PBE0-D3(BJ)//ωB97X-D3(BJ) gives gaseous Ni(OH)(dmap)⁺ (doublet, cation of: (1-dimethylamino-2-propoxo)(hydroxo)nickel) an electronic energy of the quartet relative to the doublet of 0.32 eV.